ScMgLiTeSe2 (#160) was studied in r2SCAN meta-GGA, where its net spin moment equals 0.00 μB per atom.

Be2(BO3)F (R32) was studied in r2SCAN meta-GGA, where its net spin moment equals 0.00 μB per atom.